Simulation summary

At the r²SCAN level, Pd6ZrSc(112) surface in P4/mmm shows a work function of 4.56 eV.

At the r2SCAN+rVV10 level, Ta3SeS8(100) surface in P2_1/m shows a work function of 4.77 eV.

According to r2SCAN+rVV10, Ru2YSi2(001) surface in I4/mmm has a work function of 2.48 eV.

At the r²SCAN level, the (211) surface of Ni3ZnAlGe5 in Immm (no spin) shows a work function of 4.55 eV.

At the r²SCAN level, the (-212) surface of Lu4Sc9Si2S11 in P-1 shows a work function of 2.82 eV.

According to r²SCAN, AlY3B(110) surface in Pm-3m has a work function of 2.68 eV.

According to r²SCAN, Zn2MgSc(110) surface in Fm-3m has a work function of 4.09 eV.

At the r²SCAN level, NiMnAs(101) surface in Pnma shows a work function of 4.08 eV.

According to r²SCAN, FeMn2V(210) surface in Fm-3m has a work function of 3.99 eV.

According to r²SCAN, the (112) surface of Ta2WRe in Cmmm has a work function of 4.72 eV.

According to r²SCAN, the (01-15) surface of Ta2B2C in R-3m has a work function of 4.10 eV.

According to r²SCAN, Sn7In2AuIr8Ta9(001) surface in I-4m2 has a work function of 4.01 eV.

According to r2SCAN+rVV10, Al6LiSi(10-11) surface in R-3m has a work function of 3.92 eV.

According to r²SCAN, W2PrSi2C(001) surface in P4/mmm has a work function of 2.86 eV.

According to r²SCAN, the (100) face of purple plague (gold dialuminide) has a work function of 4.53 eV.

At the r²SCAN level, Co5Ge2B(111) surface in I4/mcm shows a work function of 4.52 eV.

According to r2SCAN+rVV10, GeSb2(01-11) surface in P-3m1 has a work function of 4.30 eV.

At the r²SCAN level, Co3Mn2VGe3(010) surface in Pnma shows a work function of 4.68 eV.

At the PBEsol level, RhHf3O(010) surface in Cmcm shows a work function of 3.73 eV.

According to r²SCAN, Laves phase Bi2K(110) surface has a work function of 3.36 eV.

According to PBEsol, alpha-titanium(II) oxide(101) surface has a work function of 2.78 eV. As measured, TiO (phase not stated) has a work function of 4.7 eV (photoemission spectroscopy).

According to r2SCAN+rVV10, HgGeSe(110) surface in P2_1/m has a work function of 4.08 eV.

At the r²SCAN level, Be4Cu3Pt(112) surface in I4/mmm shows a work function of 4.65 eV.

At the r²SCAN level, Rb3Te(111) surface in Pnma shows a work function of 2.13 eV.

At the r²SCAN level, AlB2-type calcium diboride(21-30) surface shows a work function of 2.31 eV.

According to r²SCAN, the (331) surface of Fe2CoNi in Fm-3m has a work function of 4.38 eV.

According to r²SCAN, the (011) face of VO2 (vanadium(IV) oxide) in Pbcn has a work function of 5.57 eV. Experimentally, VO2 (P21/c) has a work function of 4.81 eV.

According to r²SCAN, the (310) surface of EuDy2Ta2WN6 in Cmcm has a work function of 3.25 eV.

At the PBEsol level, InNi2P(103) surface in Pmmn (no spin) shows a work function of 4.53 eV.

According to r²SCAN, the (011) face of Co3P (tricobalt phosphide) in Pnma has a work function of 4.73 eV.

According to r²SCAN, the (101) face of FeAl (iron monoaluminide) in P4/mmm has a work function of 4.67 eV.

At the r²SCAN level, SnRu4Sc3(211) surface in P4/mmm shows a work function of 3.53 eV.